At the PET-MAD-S 1.6 (machine-learned potential) level, SrPdAl3 (space group Fmm2, no. 42) shows a volume of 21.0 Å³ per atom. At the HISS+SOC level, InAlP2 (space group I-42d) (-1.5% biaxial strain in the (001) plane) shows a volume of 22.2 Å³ per atom.